Q: What does DD-r2SCAN give for Sn on Hf's site next to a vacancy of O in monoclinic HfO2 [P21/c] (in its lowest form at each charge) (remark: not checked against measurements)?
A: The defect relaxation volume for q = 0 is -1.2 Å3, the slope of the defect formation energy versus biaxial strain in the (001) plane (tensile positive) for charge state 0 is 43 meV/% and the strain derivative of the defect formation energy under uniaxial tension along [100], charge state 0 is 42 meV/%.

Task: estimate the r2SCAN with a full core hole result for an O atom (of a hydroxyl; neighbours Ga at 2.11 Å (which has 5 O), Zn at 2.11 Å (6 O), In at 2.19 Å (5 O); H at 0.969 Å; 0.97 Å from the defect) at interstitial H (charge +1; as a hydroxyl; nearest metals Ga at 2.6 Å, In at 2.6 Å, Zn at 2.6 Å, Zn at 2.9 Å and Ga at 3.2 Å) in InGaZnO4 (amorphous) (remark: such values missed their lab check; a learned potential made the glass; includes a lasting rearrangement of the glass).
Answer: defect-induced shift of the same atom's O K-edge onset 1.81 eV and O K-edge NEXAFS centroid shift referenced to the same atom without the defect 0.81 eV

Q: What does r2SCAN+rVV10//rev-vdW-DF2 give for the reaction cyclo[CH(CH3)CH2CH2CH2CH2]* → cyclo[C(CH3)CH2CH2CH2CH2]* + H* on Ir(111) (remark: not checked against measurements)?
A: The reaction energy at infinite separation of the adsorbed species is -0.11 eV.

Q: What does PBE0-D3(BJ)//ωB97X-D3(BJ) give for the vapor-phase oxidative addition (OA) step RhCl(CO) + H2 → RhH2Cl(CO) (remark: the same calculation in ωB97M-V missed its lab check on activation energies; spin-contaminated)?
A: The enthalpy of activation at 298 K (singlet pathway, from separated reactants) is 20.9 kJ/mol.

Task: estimate the r2SCAN result for a vanadium dopant on an aluminum site in cubic NiAl [Pm-3m].
Answer: relaxation volume V_rel calculated with a supercell of 216 lattice sites 1.0 Å3, shortest defect–Ni distance 2.44 Å and Bader net charge of the vanadium atom forming the defect 1.08 e

Q: What does PBEsol + Boltzmann transport with electron-phonon scattering give for alpha-MoSi2 [I4/mmm] (remark: the same calculation in r2SCAN missed its lab check on Hall coefficients for a constant mean free path)?
A: The ordinary low-field Hall coefficient RH for B ∥ a at 295 K (negative for electrons) is -2.43 ×10⁻¹⁰ m³/C, the initial slope dρ_H/dB of the ordinary Hall resistivity at 295 K for B ∥ c (negative if electron-like) is 51.2 ×10⁻¹⁰ m³/C, the direction-averaged initial slope dρ_H/dB of the ordinary Hall resistivity at 295 K (negative if electron-like) is 15.5 ×10⁻¹⁰ m³/C and the lattice-scattering-limited Hall mobility at 295 K based on averages over directions is 100 cm² V⁻¹ s⁻¹.

Task: estimate the r2SCAN result for a defect pair of an aluminum dopant on a hafnium site and a nitrogen dopant on an oxygen site in monoclinic HfZrO4 [Pc] (ordered phase of the alloy, minimum-energy defect configuration at each q) (remark: the supercell may bias an open shell's anisotropy; not checked against measurements).
Answer: formation energy shift per percent of tensile biaxial (001) strain, q = +1, at EF = EV -19 meV/% and linear coefficient of E_f(ε) for uniaxial stress in the [100] direction, ε > 0 in tension, charge state +1, εF at the VBM 0 meV/%

Task: estimate the RPBE result for the (312) twin boundary in θ-CuAl2 (remark: not checked against measurements; the cut leaves faces that lie above the crystal's plain ones).
Answer: W_sep 1.88 J/m2

Task: estimate the ωB97X-D3(BJ) result for gaseous HfF3(OH) (name: trifluoro(hydroxo)hafnium).
Answer: vibrational zero-point energy 0.495 eV, lowest harmonic vibrational frequency 161 cm^-1 and highest harmonic frequency 4028 cm^-1

Q: What does r2SCAN give for C on Si's site next to interstitial O in diamond cubic Si [Fd-3m] (charge 0, Cs symmetry, local vibrational mode: the 3rd highest of 5)?
A: The harmonic vibrational frequency is 628 cm^-1, the harmonic frequency calculated in the 64-atom host supercell with one k-point is 612 cm^-1, the harmonic vibrational wavenumber after ¹²C → ¹³C isotopic substitution of the defect's C is 614 cm^-1 and the ω_harm (²⁸Si → ³⁰Si at one Si 1.61 Å from defect O) is 625 cm^-1.

Task: estimate the r2SCAN+rVV10 on rev-vdW-DF2 geometries result for an ordered monolayer of the carboxylic acid C5H10O2 (R-COOH → RCOO* + H*, R = butyl, H* on a surface anion) on pristine Cu2O(111) (remark: not checked against measurements; a non-stoichiometric surface may be more stable; a small difference, which magnifies errors; at one density or more, not every molecule is bonded to the surface; at one density or more, protons moved, so the layer isn't quite the equation's product; at one density or more, includes a rearrangement of the surface).
Answer: incremental reaction energy per added molecule (3.23 → 4.84 nm⁻², negative if exothermic) -1.1 eV

Task: estimate the rev-vdW-DF2 result for the reaction CH3CH(CH3)NCH(O)CHNCH(CH3)CH3* → iPr-dad* + O* on Ni(111) (iPr-dad: 1,4-diisopropyl-1,4-diazabutadiene) (remark: not checked against measurements).
Answer: reaction energy at infinite separation of the adsorbed species -1.08 eV